According to LAK on r²SCAN geometries, an In atom (bonded to 4 O; to 5 O without the defect; 3.75 Å from the defect) at interstitial H (charge -1; as a hydroxyl; nearest metals Ga at 2.4 Å, Zn at 2.5 Å, Ga at 3.1 Å, Ga at 3.6 Å and Zn at 3.6 Å) in reduced-density amorphous InGaZnO4 (ρ = 5.24 g cm⁻³) (remark: such values missed their lab check, which had only other elements; a learned potential made the glass; it may ionize in a larger cell; metals trap two of the electrons, and in HSE06 such forms are almost never as stable as charge +1; includes a lasting rearrangement of the glass) has a nuclear quadrupole interaction constant C_Q(¹¹⁵In) of -263 MHz.

According to LAK on r²SCAN geometries, an In atom (bonded to 5 O; 2.59 Å from the defect) at an O vacancy holding two H (charge +2; as one H on metal and a hydroxyl; the missing O was bonded to 4 In; nearest metals In at 1.9 Å, In at 2.2 Å, In at 2.3 Å, In at 2.5 Å and In at 3.7 Å) in In2O3 in the amorphous state (remark: such values missed their lab check, which had only other elements; a learned potential made the glass; the sign means little, as η is near 1) has a nuclear quadrupole interaction constant C_Q(¹¹⁵In) of 259 MHz.

At the r²SCAN with semicore states level, an In atom (bonded to 5 O at 2.02 to 2.33 Å) in amorphous In-Ga-Zn-O (In:Ga:Zn = 4:2:3) (non-defective cell, melt-quench realization 3) (remark: such values missed their lab check, which had only other elements; a learned potential made the glass) shows a nuclear quadrupole interaction constant C_Q(¹¹⁵In) of 211 MHz.

According to HSE06 on r²SCAN geometries, an In atom (bonded to 6 O at 2.11 to 2.35 Å) in amorphous In-Ga-Zn-O (In:Ga:Zn = 3:1:2) (non-defective cell, melt-quench realization 5) (remark: such values missed their lab check, which had only other elements; a learned potential made the glass) has a nuclear quadrupole interaction constant C_Q(¹¹⁵In) of 194 MHz.

According to LAK on r²SCAN geometries, an In atom (bonded to 5 O; 2.70 Å from the defect) at interstitial H (charge +1; as a hydroxyl; nearest metals Zn at 2.7 Å, In at 2.7 Å, In at 2.9 Å, Zn at 3.0 Å and In at 3.2 Å) in amorphous In-Zn-O with In:Zn = 2:1 (remark: such values missed their lab check, which had only other elements; a learned potential made the glass; the sign means little, as η is near 1) has a nuclear quadrupole interaction constant C_Q(¹¹⁵In) of -212 MHz.

According to r2SCAN, an In atom (bonded to 5 O; to 6 O without the defect; 2.19 Å from the defect) at an O vacancy (charge 0; the missing O was bonded to 4 In; nearest metals In at 1.6 Å, In at 2.0 Å, In at 2.2 Å, In at 2.6 Å and Ga at 3.7 Å) in amorphous In-Ga-Zn-O (In:Ga:Zn = 4:1:1) (remark: such values missed their lab check, which had only other elements; a learned potential made the glass; it may ionize in a larger cell) has a nuclear quadrupole interaction constant C_Q(¹¹⁵In) of 95 MHz and an asymmetry parameter of the nuclear quadrupole interaction of 0.87.

According to r2SCAN, an In atom (bonded to 5 O; 3.83 Å from the defect) at an O vacancy (charge +2; the missing O was bonded to 2 In and 1 Ga; nearest metals In at 2.2 Å, Ga at 2.7 Å, Zn at 2.7 Å, In at 2.7 Å and Zn at 3.0 Å) in amorphous In-Ga-Zn-O (In:Ga:Zn = 2:1:1) (remark: such values missed their lab check, which had only other elements; a learned potential made the glass) has a nuclear quadrupole interaction constant C_Q(¹¹⁵In) of -293 MHz and an asymmetry parameter of the nuclear quadrupole interaction of 0.39.

At the HSE06 on r²SCAN geometries level, an In atom (with a share of the trapped electrons; neighbours O at 2.06, 2.07, 2.26 and 2.32 Å; nearest metal In at 2.92 Å; 5.35 Å from the defect) at interstitial H (charge -1; as a hydroxyl; nearest metals In at 2.5 Å, In at 2.6 Å, In at 2.6 Å, Ga at 2.9 Å and In at 3.0 Å) in amorphous In-Ga-Zn oxide (In:Ga:Zn = 1:2:1) (remark: such values missed their lab check, which had only other elements; a learned potential made the glass; it may ionize in a larger cell; metals trap two of the electrons, and in HSE06 such forms are almost never as stable as charge +1; includes a lasting rearrangement of the glass) shows a nuclear quadrupole interaction constant C_Q(¹¹⁵In) of -303 MHz and an asymmetry parameter of the nuclear quadrupole interaction of 0.85.

At the LAK on r²SCAN geometries level, an In atom (bonded to 5 O; 3.57 Å from the defect) at an O vacancy holding one H (charge +1; as H on metal; the missing O was bonded to 3 In; nearest metals In at 2.0 Å, In at 2.1 Å, In at 2.2 Å, In at 3.7 Å and In at 3.7 Å) in amorphous In-Ga-O with In:Ga = 3:1 (remark: such values missed their lab check, which had only other elements; a learned potential made the glass) shows a nuclear quadrupole interaction constant C_Q(¹¹⁵In) of -263 MHz.